Calculated properties

Formula; Space group; Case; Functional; Remark; Result
the reaction CoH* + H* → Co* + H2* on Co(0001); -; -; RPBE//rev-vdW-DF2; "probably too high; only an estimate, as no saddle converged"; barrier height from the separately adsorbed reactants 0.80 eV
amorphous TiO₂ with 4.1 OH/nm²; -; reaction O-H* + MoOCl4 → O-MoOCl3* + HCl, 1.46 nm² periodic slab, gas held at 10 Pa; transition-state theory on HSE06-D3(BJ)//r2SCAN+rVV10; "r2SCAN+rVV10 missed its lab check on sticking probabilities; a lower path may exist; one patch of a glass that a learned potential made; with estimated vibrations"; "Arrhenius activation energy for reaction from the adsorbed state (250 °C) 0.52 eV; decadic logarithm of the rate coefficient in s⁻¹ for reaction out of the adsorbed state at 250 °C 7.6; log10 of the reverse rate constant in s⁻¹ at 250 °C 6.1; log10 of the reactive sticking coefficient at 250 °C 0.0"
amorphous ternary oxide containing indium and gallium in a mole ratio of 1 to 1; -; "O atom (bonded to 2 In and 2 Ga; 3.01 Å from the defect) at an O vacancy holding two H (charge 0; as two H on metals; the missing O was bonded to 1 In and 2 Ga; nearest metals Ga at 1.9 Å, Ga at 2.0 Å, In at 2.2 Å, In at 3.2 Å and Ga at 3.2 Å)"; LAK on r2SCAN geometries; "such values missed their lab check; a learned potential made the glass"; ¹⁷O QCC (C_Q) 3.05 MHz
β-gallium sesquioxide; C2/m, monoclinic; magnesium dopant on a gallium site, charge +1, spin 1, on the Ga site with 6 O at a mean 2.00 Å, about C1 symmetry, nucleus: Mg with 6 O at 1.99 to 2.15 Å, part of the defect, 2.15 Å from the atom with the most spin; r2SCAN on HSE06 geometries; -; "²⁵Mg quadrupolar coupling constant CQ 5.20 MHz; net unpaired spin inside the atomic Voronoi polyhedron -0.007 electrons"
wurtzite GaN with 25% Zn and 25% Hf on the cation sublattice; -; zero external stress, random alloy modelled by one Ga₂₄Zn₁₂Hf₁₂N₄₈ SQS, no domain walls; r2SCAN+rVV10; not checked against measurements; "piezoelectric tensor element e33 2.51 C/m2; piezoelectric tensor element e31 -0.51 C/m2; piezoelectric tensor element e15 -0.27 C/m2; clamped-film piezoelectric coefficient e31,f -2.01 C/m2"
one F atom replacing one O atom in amorphous In-Ga-Zn oxide (In:Ga:Zn atomic ratio 1:3:2); -; on a threefold O site with Ga (1.84, 1.85 Å) and Zn (1.99 Å) neighbors in the defect-free host, Fermi energy at the conduction band edge, with respect to ½F₂ and ½O₂; DFT (r2SCAN); "a learned potential made the glass; not checked against measurements; one site in one model; the ion has left its site, so it's more like an interstitial near a neutral vacancy"; defect formation energy E^f[X^q] for q = -1 0.53 eV
hydrogen interstitial defect in amorphous In-Ga-Zn oxide of metal composition In:Ga:Zn = 4:1:1; -; 174-atom supercell, sample 5; hybrid DFT (HSE06); "a learned potential made the glass; the activation energy is too high, to judge by measurements"; effective long-range hopping barrier with the deepest site as energy zero, charge +1 1.25 eV
gas-phase reaction Nb(NtBu)(NEt2)3 + SiH4 → Nb(NtBu)H(NEt2)2 + SiH3(NEt2); -; -; transition-state theory on PBE0-D3(BJ)//ωB97M-V; "not checked against measurements; the saddle lies below the separated products; a lower saddle may have been missed"; "log10(k_obs/s⁻¹) under pseudo-first-order conditions, 100 Pa co-reactant, 200 °C -4.0; log10(k_obs/s⁻¹) under pseudo-first-order conditions, 100 Pa co-reactant, 300 °C -3.1; log10(k_obs/s⁻¹) under pseudo-first-order conditions, 100 Pa co-reactant, 400 °C -2.4"
Si(100)-(2×1), with one Cl on each dimer atom; -; Hf atom (bonded to 4 F, and to 2 Cl of the surface) of intact adsorbed HfF4, coverage 0.85 per nm²; r2SCAN ΔSCF on r2SCAN+rVV10 geometries; "not checked against measurements; at best metastable, as a reacted form is lower; less sure, as electrons probably drifted into a level that the hole pulls down; less sure for a transition metal in a compound"; "Hf 4f7/2 CLS relative to Hf coordinated to 4 F in an isolated HfF₄ molecule -2.25 eV; core-hole screening part of the Hf 4f7/2 CLS relative to Hf coordinated to 4 F in an isolated HfF₄ molecule -1.89 eV"
a-InGaZnO₄ obtained at a quenching rate of 3 K ps⁻¹; -; O atom (neighbours Ga at 1.84 Å (which has 4 O), Ga at 1.87 Å (4 O), Zn at 1.97 Å (4 O)), quenched structure 4, no defects, broadening of 1 eV, energy axis shifted so the ZnO peak matches experiment; LAK with a full core hole on r2SCAN geometries; "not checked against measurements; a learned potential made the glass"; X-ray absorption cross section at the single peak of the oxygen K edge 1.10 Mb
GaN(10-10) with coadsorbed NH₂ and H, one on each first-layer Ga and N atom, respectively; -; "N atom (in C6H6N; bonded to H and C, and to Ga of the surface; accepting an H bond from N, donating an H bond to N) of the adsorbed product of the step NH2* + aniline → NHPh* + NH3, adsorption density 1.01 nm⁻²"; HSE06 ΔSCF on r2SCAN+rVV10 geometries; "not checked against measurements; the product may have lower forms"; N 1s BE shift (ref. N bonded to 2 H and C in PhNH2 gas) -3.23 eV
periclase (magnesium monoxide); -; magnesium-site vacancy, charge +2, spin 2, about D4h symmetry, nucleus: Mg with 6 O at 2.07 to 2.14 Å, 2.14 Å from the atom with the most spin, mean of 8 alike; hybrid DFT (HSE06); "HSE06, which gave the structure, may spread the hole too far; the isotropic part lacks core polarization"; "²⁵Mg principal hyperfine coupling constant of smallest magnitude 0.59 MHz; ²⁵Mg principal hyperfine coupling constant of intermediate magnitude 0.74 MHz; magnesium-25 hyperfine interaction along the principal axis of strongest coupling 0.79 MHz"